According to r2SCAN, a (001)-oriented surface of monoclinic As2BaCu3 (space group C2/m, monoclinic) has a vacuum work function of 1.95 eV.
According to r2SCAN, a (120)-oriented surface of tetragonal Sc5Se4 (space group I4/m, tetragonal) has a vacuum work function of 3.00 eV.
According to r2SCAN, a (100)-oriented surface of orthorhombic In4PtY (space group Cmcm, orthorhombic) has a vacuum work function of 4.18 eV.
According to r2SCAN, a (0001)-oriented surface of trigonal CHf6N2 (space group P-31m, trigonal) has a vacuum work function of 4.53 eV.
According to r2SCAN, a (100)-oriented surface of tetragonal Al2LaPd2 (space group P4/nmm, tetragonal) has a vacuum work function of 3.88 eV.
At the r2SCAN level, the (103) surface of Sc3GeTe2 (space group Fddd) shows a vacuum work function of 3.60 eV.
At the r2SCAN+rVV10 level, a (130)-oriented surface of orthorhombic In2NiTb (space group Cmcm, orthorhombic) (ISPIN = 1) shows a vacuum work function of 3.86 eV.
According to r2SCAN, a (130)-oriented surface of orthorhombic In4LaNi (space group Cmcm, orthorhombic) (ISPIN = 1) has a vacuum work function of 4.12 eV.
According to r2SCAN, a (111)-oriented surface of purple gold (AuAl2) has a vacuum work function of 4.50 eV.
At the r2SCAN level, a (211)-oriented surface of orthorhombic Ni3Si2Y (space group Imma, orthorhombic) (ISPIN = 1) shows a vacuum work function of 4.30 eV.
According to r2SCAN, a (21-30)-oriented surface of hexagonal Hf3Sc (space group P63/mmc, hexagonal) has a vacuum work function of 3.35 eV.
According to PBEsol, a (101)-oriented surface of orthorhombic AlGe3Y2 (space group Pnma, orthorhombic) has a vacuum work function of 3.39 eV.
At the r2SCAN level, a (110)-oriented surface of beta-CoGa shows a vacuum work function of 4.85 eV.
At the r2SCAN level, the (30-32) surface of MgAuIn (space group P-62m) shows a vacuum work function of 3.96 eV.
According to r2SCAN, a (210)-oriented surface of cubic Co2Mo3N (space group P4132, cubic) has a vacuum work function of 4.03 eV.
At the r2SCAN+rVV10 level, a (150)-oriented surface of orthorhombic Hf2NZn (space group Cmcm, orthorhombic) shows a vacuum work function of 3.65 eV.
According to r2SCAN+rVV10, a (11-1)-oriented surface of triclinic BiHg8 (space group P-1, triclinic) has a vacuum work function of 4.29 eV.
At the r2SCAN level, a (100)-oriented surface of tetragonal Hf4IrNi (space group I422, tetragonal) shows a vacuum work function of 3.80 eV.
At the r2SCAN level, a (111)-oriented surface of monoclinic GaMg2Ni2 (space group C2/c, monoclinic) (ISPIN = 1) shows a vacuum work function of 3.70 eV.
At the r2SCAN level, a (110)-oriented surface of orthorhombic CaCuSi2 (space group Cmcm, orthorhombic) shows a vacuum work function of 2.92 eV.
At the r2SCAN level, the (110) surface of La2NiN3 (space group Immm) shows a vacuum work function of 3.40 eV.
According to r2SCAN, a (105)-oriented surface of tetragonal B2Co2La (space group I4/mmm, tetragonal) (ISPIN = 1) has a vacuum work function of 2.92 eV.
According to r2SCAN, a (331)-oriented surface of L21 AlCo2Fe has a vacuum work function of 4.49 eV.
At the r2SCAN level, a (310)-oriented surface of tetragonal Co4Fe (space group I4/m, tetragonal) shows a vacuum work function of 4.82 eV.